Compound	Symmetry	Theory	Reflectance (450 nm) [%]	Reflectance (550 nm) [%]	Reflectance (633 nm) [%]	Reflectance (650 nm) [%]
La4PdIn12	#229	r2SCAN	63	69	70	70